Calculated properties

formula	functional	remark	singlet energy relative to the triplet [kJ/mol]
gaseous Mo(CH3O)I3	r2SCAN-D4//ωB97X-D3(BJ)	the singlet is spin-contaminated, so the true gap may be twice this	37.6
gaseous Ni((CH3)3CNH)Cp	PW6B95-D3(BJ)//ωB97X-D3(BJ)	the singlet is spin-contaminated, so the true gap may be twice this	36.0
gaseous Mo(CH3O)2Cl2	ωB97M-V//ωB97X-D3(BJ)	the singlet is spin-contaminated, so the true gap may be twice this	35.6
gaseous Rh(CH3S)Cl2	PBE0-D3(BJ)//ωB97X-D3(BJ)	the singlet is spin-contaminated, so the true gap may be twice this	17.3
gaseous Mo(OH)4	ωB97M-V//ωB97X-D3(BJ)	the singlet is spin-contaminated, so the true gap may be twice this	25.8
gaseous Ni(PH2)Cl	PBE0-D3(BJ)//ωB97X-D3(BJ)	the singlet is spin-contaminated, so the true gap may be twice this	27.8